Computed values

| crystal | space group | case | functional | unit-cell parameter a [angstrom] | theoretical density [g cm⁻³] | mean nearest-neighbour distance [angstrom] | minimum first-shell distance around Ni [angstrom] | longest Ni–X distance (X = first-shell neighbor) [angstrom] | relative volume variation [%] |
|---|---|---|---|---|---|---|---|---|---|
| cubic Ta$_{3}$Ni$_{2}$Si | #227 | at a pressure of 5 GPa | GGA-PBEsol | 10.99 | 13.78 | 2.502 | 2.373 | 2.706 | -2.124 |